According to r2SCAN, ordered WGe₀.₅Si₁.₅ [Aem2] has an enthalpy of formation of -0.18 eV/atom. At the PBEsol level, Li₂PbSiO₄ [P3₁21] shows an average volume per atom of 11.6 Å3/atom.